| formula | system | method | remark | result |
|---|---|---|---|---|
| ZnO(0001) (wurtzite, hydroxylated, 5.6 bridging OH/nm²) | C atom (in C2H5OZn; bonded to 2 H, O and C) of the adsorbed product of the step O-ZnEt* + H2O2 → O-Zn(OEt)* + H2O (earlier: ZnEt2 binds at O-H and loses Et as C2H6), at a coverage of 0.92/nm² | r²SCAN on r²SCAN+rVV10 geometries | the slab has an unscreened polarization field; the product may have lower forms | ground-state QTAIM charge of C 0.56 e; net Bader charge of the core-ionized carbon atom, core-hole charge included -0.57 e; increase in the adsorbate's Bader electron population with the core hole (an overestimate of the charge transfer) 0.19 |
| clean TiN(100) surface | C atom (in C6H18N3Sn; bonded to 3 H and N; one of 6 alike) of the adsorbed product of the step Sn(NMe2)4 → Sn(NMe2)3* + NMe2*, at a coverage of 0.86/nm² | r²SCAN on r²SCAN+rVV10 geometries | the product may have lower forms | ground-state QTAIM charge of C 0.32 e; initial-state ΔBE(C 1s) range across like atoms (max − min) 0.65 eV |